Calculated properties

Calculations on the (110) chalcopyrite MgGeSb2 surface (Sb termination above MgGe) with r2SCAN+rVV10 yield a surface energy of 0.64 J/m².